Computed values

Compound & Symmetry & Case & Functional & Remark & Formation enthalpy [eV per atom] & measured \\
\hline
Ag3AsS4 & #121 & - & r2SCAN & - & -0.2 & - \\
Al2O3 & P21/c & - & r2SCAN & - & -3.2 & Al2O3 (phase not stated): formation enthalpy -1669.8 kJ/mol (298 K) \\
niobium manganese germanide (Nb2Mn3Ge) & #194 & - & MACE-MPA-0 (machine-learned potential) & - & -0.3 & - \\
LiInSi2O6 & #15 & - & mBEEF & doubtful: it includes the strain energy of another functional's geometry & -2.7 & - \\
Cd5SSe3Te & R3m & - & r²SCAN+SOC & doubtful: it includes the strain energy of another functional's geometry & -0.7 & - \\
PdNi3GeSi & #156 & - & r2SCAN & - & -0.4 & - \\
Cd2HgSeTe2 & P3m1 & - & PBEsol & - & -0.3 & - \\
In-Cu-Ga compound InCu5Ga2 & #139 & - & mBEEF & doubtful: it includes the strain energy of another functional's geometry & 0.0 & - \\
tungsten aluminum germanide (W2Al3Ge) & #38 & - & PBEsol & - & 0.0 & - \\
Ca2Pd4InSn & P-3m1 & - & r2SCAN & - & -0.7 & - \\
titanium palladium sulfide (Ti2PdS6) & #2 & - & rVV10 & - & -1.0 & - \\
Ca-Au-Ga compound Ca2AuGa & #38 & - & SevenNet-l3i5 (machine-learned potential) & doubtful: it relaxed to a cell whose proportions differ from the given one's by over 8% & -0.6 & - \\
Co-Pt compound Co2Pt & #139 & - & r2SCAN & - & -0.1 & - \\
Ge2SnF8 & #12 & 2D sheet, 1 layer & LDA & doubtful: it includes the strain energy of another functional's geometry & -2.4 & - \\
In2Ga2Te3S3 & #8 & - & SevenNet-l3i5+D3(BJ) (machine-learned potential) & - & -0.5 & - \\
Y2Sc2Sb3Te & Cmmm & - & PBEsol & - & -1.1 & - \\
GeSbSe & #12 & - & r²SCAN+rVV10 & doubtful: it includes the strain energy of another functional's geometry & -0.1 & - \\
lead indium gallium oxide (PbInGaO4) & #74 & - & HSE06 & - & -1.5 & - \\
Nb2AsP & #5 & - & PET-MAD-S 1.6+D3(BJ) (machine-learned potential) & - & -1.0 & - \\
zirconium tantalum carbide (Zr4TaC4) & #87 & - & vdW-DF3-opt2 & doubtful: it includes the strain energy of another functional's geometry & -0.8 & - \\
CaYTeSe & #160 & - & PBEsol & - & -1.7 & - \\
Sn3Sb2As & #139 & - & HSE06 & doubtful: it includes the strain energy of another functional's geometry & 0.0 & - \\
Na4Li4HfSnO8 & #2 & - & rSCAN & doubtful: it includes the strain energy of another functional's geometry & -2.2 & - \\
KCNSe & #14 & - & PET-MAD-S 1.6 (machine-learned potential) & - & -0.5 & - \\
Co-Cu compound Co5Cu & #31 & - & PET-OMat-S (machine-learned potential) & - & 0.1 & - \\
Sn3S4Se2 & C2/m & - & PET-MAD-S 1.6+D3(BJ) (machine-learned potential) & - & -0.5 & - \\
Pb7Ge5O16 & #6 & - & MACE-MPA-0 (machine-learned potential) & doubtful: it relaxed to a cell whose proportions differ from the given one's by over 8% & -1.2 & - \\
Nb-Ru compound Nb8Ru & #139 & - & r²SCAN+SOC & doubtful: it includes the strain energy of another functional's geometry & -0.1 & - \\
CsRb3Ag2PAs & Pm & - & PBEsol & - & -0.3 & - \\
titanium aluminum oxide (Ti3AlO) & #63 & - & SevenNet-0 (machine-learned potential) & - & -1.2 & - \\
KGaPo2 & #140 & - & r2SCAN & - & -0.7 & - \\
Sn3Te2S2 & #12 & - & vdW-DF3-opt1 & doubtful: it includes the strain energy of another functional's geometry & -0.4 & - \\